First-principles data

Q: What does DFT (PBEsol) give for MoPtNi$_2$ (space group Pmm2, #25)?
A: The atomic volume is 12.8 Å³/atom.